Formula  Space group  Case  Method  Remark  Result  measured
(100) Zn₅S₄Se surface  Imm2, No. 44  7.7 Å slab  LDA  doubtful: it includes the strain energy of another functional's geometry  E_surf 0.61 J/m^2  -
rock-salt AgCl  Fm-3m  (001) surface, 8.2 Å film  WC  -  computed energy band gap 0.97 eV  bulk AgCl (rock-salt, Fm-3m): band gap = 3.2 eV (300 K, indirect)
silica  C2, No. 5  O-site N (site 4 of 5), 1 out of 16  HSE03  -  computed widest band gap in the vicinity of the Fermi level 3.405 eV; computed energy gap between occupied and unoccupied states 2.401 eV; total spin magnetic moment of the cell 1 μB; largest local spin magnetic moment μ_spin 0.582 μB  undoped SiO2 (phase not stated): band gap = 9.0 eV (indirect)
(100) In₃N₂As surface  Imm2, No. 44  3.7 Å slab  PBEsol  -  ionization potential 5.26 eV  -
cadmium zinc oxide (CdZnO₂)  P3m1, No. 156  -  SevenNet-0 (machine-learned potential)  -  Voigt–Reuss–Hill shear modulus 25.33 GPa; VRH Young's modulus 70.41 GPa; C11 136.5 GPa; C12 85.44 GPa; C13 85.85 GPa; C33 180.0 GPa  -
TaMoS₃Se  P3m1, No. 156  -  PBE+D3(BJ)  doubtful  density of states within about 0.4 eV of the Fermi energy 0.352 states/eV per atom  -
SnSi₂Ge₃  P1, No. 1  Sn-site Al (site 2 of 2), 1 out of 4  MACE-MPA-0 (machine-learned potential)  -  substitution energy -0.18 eV  -
indium lithium oxide (InLiO)  P4/mmm, No. 123  neutral In vacancy, 24-atom simulation cell, with respect to the elemental phases  LDA  -  defect formation enthalpy ΔH_f 1.37 eV  -
cuprite-type Ag2O  Pn-3m  neutral Ag vacancy, 48-atom cell, Ag-rich  PBE+D4  doubtful: it includes the strain energy of another functional's geometry  defect formation enthalpy ΔH_f -0.20 eV  -
MgNSe₃  R3̄, No. 148  2D form, 1 monolayer  PBE+D3(BJ)  -  ionization potential 5.43 eV  -
sodium manganese chloride (Na₂MnCl₄)  Pbam, No. 55  (010) surface plane, 5.9 Å slab  revPBE  -  largest local spin magnetic moment μ_spin 4.522 μB  -
Co₃Pt₂Ni₃ intermetallic  P4mm, No. 99  Co-site Zn (next to 4 Co, 4 Ni and 4 Pt), dopant: Zn, 16.7%  r2SCAN  -  length of lattice vector a 3.641 Å; c-axis length 7.327 Å; mean dopant–neighbour distance over the 12 closest atoms 2.619 Å; lattice volume change on a per-atom basis 1.200 %  -
Sc3AlN4  R-3m  neutral N vacancy (next to 6 Sc), 32-atom cell, from the pure elements  r2SCAN  -  defect formation enthalpy ΔH_f 4.41 eV  -
lithium niobite  P6₃/mmc, No. 194  -  HSE06  -  computed widest band gap in the vicinity of the Fermi level 2.514 eV; computed energy gap between occupied and unoccupied states 2.382 eV  -
scandium chloride  -  Cl-site Br in a sheet, 1 out of 24  PBE  -  CBM depth below vacuum 4.27 eV  -
magnesium hafnium boride (MgHfB₄)  Pmmm, No. 47  -  PET-OMAD-S (machine-learned potential)  -  Voigt–Reuss–Hill shear modulus 174.4 GPa; VRH Young's modulus 403.2 GPa; Hill-averaged Poisson ratio 0.156  -
PdAu₃ intermetallic  I4/mmm, No. 139  neutral O interstitial, 32-atom cell, Au-rich growth conditions  SevenNet-l3i5 (machine-learned potential)  -  defect formation enthalpy ΔH_f 1.24 eV  -
LaPd2Sb2  P4/nmm  Pb substituting for Sb (4-fold site), 25% Pb  r2SCAN  -  density of states within about 0.4 eV of the Fermi energy 0.429 states/eV per atom  -
WMoCuAl₅ intermetallic  P4/mmm, No. 123  W-site Co, 1 out of 4  PBEsol  -  density of states within about 0.4 eV of the Fermi energy 0.229 states/eV per atom  -
Co2GeSi  P21  neutral Co vacancy (next to 6 Co, 3 Ge and 4 Si), 32-atom cell  PBEsol  -  mean radial shift ⟨Δr⟩ of the defect's first neighbours (negative if inward) -0.032 Å; greatest distance moved by any host atom 0.097 Å  -
hafnium tantalum niobium carbide (HfTa₂NbC₄)  Cmmm, No. 65  neutral Ta-on-Nb antisite defect, supercell of 32 atoms  r2SCAN  -  mean radial shift ⟨Δr⟩ of the defect's first neighbours (negative if inward) -0.015 Å; greatest distance moved by any host atom 0.018 Å  -
tantalum niobium carbide (TaNbC₂)  R3̄m, No. 166  (112̄0) surface plane, 4.8 Å slab  PET-OMat-S (machine-learned potential)  -  E_surf 2.97 J/m^2  -
wurtzite zinc sulfide  P6₃mc, No. 186  neutral S vacancy, 36-atom cell, Zn-rich growth conditions  MACE-MPA-0 (machine-learned potential)  -  defect formation enthalpy ΔH_f 2.33 eV  -
BiSbS₃  C2/m, No. 12  -  rVV10  -  volume 26.3 Å3/atom  -
epsilon-Fe2N-type ditungsten carbide  -  -  AM05  -  density of states within about 0.4 eV of the Fermi energy 0.582 states/eV per atom  -
MgZnO2  P3m1  -  PBEsol  -  length of lattice vector a 3.265 Å; c-axis length 5.124 Å; mass density 4.271 g/cm^3; average nearest-neighbor distance 1.972 Å; shortest interatomic distance d_min 1.964 Å  -
Li3Mg2  C2/m  (100) surface, 21.6 Å film  PBE  -  vacuum work function 3.59 eV  -
Ag3ClBr2  P-3m1  Hg substituting for Ag (next to 3 Br and 3 Cl), 1 in 12  revPBE+D3(BJ)  doubtful  total spin magnetic moment of the cell 0.107 μB; largest local spin magnetic moment μ_spin 0.057 μB  -
GeS2  -  neutral Ge-on-S antisite in a sheet, 36-atom cell  PBE  -  vertical distance between the top and bottom atoms 3.373 Å; mean radial shift ⟨Δr⟩ of the defect's first neighbours (negative if inward) -0.016 Å; greatest distance moved by any host atom 0.506 Å  -
Nb₂AlC MAX phase  P6₃/mmc, No. 194  C-site B, dopant: B, 12.5%  LDA  -  density of states within about 0.4 eV of the Fermi energy 0.373 states/eV per atom  -
(112̄0) CuPt-ordered InAlP₂ surface  R3m, No. 160  10.1 Å slab  HSE06@PBE  -  ionization potential 5.86 eV  -
CdSnPAs  R3m  (11-20) surface, 6.4 Å film  PBEsol  -  vacuum work function 5.08 eV  -